Simulation summary

With r2SCAN with semicore states, we obtain for an O atom (bonded to 4 Ga at 1.93 to 2.33 Å) in amorphous phase of In-Ga-Zn-O with 1:2:1 cation stoichiometry (defect-free, quenched sample 1) (remark: such values missed their lab check; a learned potential made the glass) a ¹⁷O quadrupole coupling constant (C_Q) of 3.14 MHz.
Calculations on an O atom (bonded to 1 In, 1 Ga and 1 Zn; 3.97 Å from the defect) at an O vacancy (charge +2; the missing O was bonded to 1 In, 1 Ga and 1 Zn; nearest metals In at 2.2 Å, Zn at 2.7 Å, Ga at 2.8 Å, Zn at 3.0 Å and Zn at 3.2 Å) in a-InGaZnO4 (low density, 5.24 g/cc) with HSE06 on r2SCAN geometries (remark: such values missed their lab check; a learned potential made the glass) yield a ¹⁷O quadrupole coupling constant (C_Q) of 4.07 MHz.